At the r²SCAN+rVV10 level, magnesium metaborate (MgB2O4) [Pbcn] shows a theoretical Eg of 5.86 eV.

At the AFQMC on cohesion (with the RPA's size correction) level, caesium peroxide (Cs2O2) [Immm] shows an AFQMC atomization energy per atom of 2.94 eV/atom and a proportion of the cohesion energy arising from correlation effects of 64.6 %.

At the DFT (r2SCAN) level, the intermetallic Ta3Ga2(310) surface [P4/mbm] shows a vacuum work function of 4.34 eV.

According to DFT (r2SCAN), the cubic antiperovskite Ca3BiN(100) surface (remark: may be polar) has a surface formation energy of 0.99 J m-2.

According to r²SCAN+rVV10, the cesium erbium selenide CsErSe2 [R-3m] (remark: 4f levels left out) has a theoretical direct gap Eg^dir of 2.90 eV.

According to r²SCAN+DMFT at 600 K with a fixed double counting, intermetallic MnAu3 [P6_3/mmc] has a magnetic-ion contribution to the states at the poorer edge of the DMFT gap (0 if there is no gap or a wide band sets it) of 0.00 % and a mean long-time local moment on manganese in dynamical mean-field theory of 3.93 μ_B.

At the DFT (r2SCAN) level, intermetallic La3RuIn [P6_3/mmc] shows a shear modulus of 26 GPa and a Young's modulus (Y) of 64 GPa.

According to r²SCAN+rVV10, Ba3Br4Cl2 [P1] has a theoretical density of 4.67 g cm⁻³, an energy relative to competing phases of 3 meV/atom and an atomisation energy per atom of 4.43 eV/atom.

According to DFT (r2SCAN), the (113) surface of Sc2NbNi9 [P4/mmm] has a surface formation energy of 2.20 J m-2.

According to DFT (r²SCAN), the nickel manganese oxide Ni2Mn3O8 [C2/m] (start: r²SCAN) has a band gap of the r2SCAN starting point for G0W0 of 1.46 eV.

At the r²SCAN+DMFT at 600 K with a fixed double counting, paramagnetic level, ErNiO3 [Pnma] (double counting: fixed, bands: r2scan, kelvin: 600) (remark: 4f moments left out) shows a largest long-lived local moment of the paramagnet along a single axis from dynamical mean-field theory of 1.44 μ_B and a largest single-axis instantaneous local moment from dynamical mean-field theory of 1.66 μ_B.

At the DFT (r2SCAN) level, α-sodium manganese(III) oxide [C2/m] shows a net spin moment of 0.00 Bohr magnetons per atom.

According to r²SCAN, harmonic, the niobium nickel boride NbNiB2 [Pnma] has a lowest Γ-point optical phonon frequency (r2SCAN, negative if imaginary) of 142 1/cm, a maximum Γ-point phonon frequency ω_max (r²SCAN, no non-analytic term correction) of 737 1/cm, a lowest phonon frequency at cell-doubling wave vectors from r2SCAN (negative values denote imaginary modes) of 87 1/cm, a frequency of the most unstable phonon mode from r2SCAN (negative, or 0 if all modes are stable) of 0 1/cm, a phonon cutoff frequency from r2SCAN of 753 1/cm and a ⟨ωph⟩ (r2SCAN) of 404 1/cm.

According to r²SCAN, Reuss's bound at 300 K, calcium magnesium silicide (CaMgSi) [P4/nmm] has a BR (300 K, r2SCAN) of 49.1 GPa.

At the r²SCAN+U level, Fe2ZrO5 [Cmcm] shows a maximum local magnetic moment of 3.91 μ_B, a magnetic polarization J of 0.00 T and a magnetic energy difference ΔE = E_other − EFM (lowest-energy other order) of -98 meV per magnetic atom.

According to DFT (r2SCAN), the antiperovskite Fe3SnC(111) surface has a surface formation energy of 1.61 J m-2.